First-principles data

DFT-PBEsol gives the (110) face of LuPo (#225) (8.7 Å film) a surface energy σ of 0.59 J/m².
DFT (LDA) predicts that a neutral Zn-on-Mg antisite (site 3 of 3) in Mg5ZnO6 (P4/mmm) (48-atom cell, from the pure elements) (remark: doubtful: it includes the strain energy of another functional's geometry) has an E_f of 3.01 eV.
r2SCAN+SOC gives the (10-10) face of Ti2NSb (#194) (13.9 Å film) an E_vac − E_F of 3.48 eV.
DFT (LDA) predicts that Nb4GeC2Sb (P-6m2) has a density of states N(E) averaged over approximately E_F ± 0.2 eV of 0.533 states/eV per atom.
SG4 gives Sc3RuAg2 (#123) a density of states N(E) averaged over approximately E_F ± 0.4 eV of 0.727 states/eV per atom.
optB88-vdW gives Ru5Rh (P-6m2) a density of states N(E) averaged over approximately E_F ± 0.2 eV of 0.900 states/eV per atom.
TPSSh gives the neutral point defect V_Ag in AgRhF4 (#15) (24-atom cell) a theoretical largest spacing between adjacent energy levels near the Fermi level of 2.030 eV, a theoretical energy of the lowest unoccupied state relative to the highest occupied state of 0.000 eV, a M_tot per cell of 1 Bohr magnetons and a highest spin magnetic moment among all atomic sites of 0.204 Bohr magnetons.
DFT-PBEsol predicts that CuGa2AsTe2 (#119) has a formation energy of -0.25 eV/atom.
optPBE-vdW predicts that the (010) face of Ti2N2S (#36) (11.8 Å film) has a theoretical smallest direct gap of 1.536 eV.
vdW-DF3-opt1 gives Ta2Mo2CN (#164) a density of states N(E) averaged over approximately E_F ± 0.4 eV of 0.558 states/eV per atom.
GLLB-SC gives ZnPSeS2 (#12) a directional harmonic mean hole mass ⟨1/m_h*⟩⁻¹ of 0.708 mₑ.
DFT-HSE06 predicts that the point defect Pt_Ir in Ti2Ir2Au (#127) (1 in 12) has a density of states N(E) averaged over approximately E_F ± 0.4 eV of 0.425 states/eV per atom.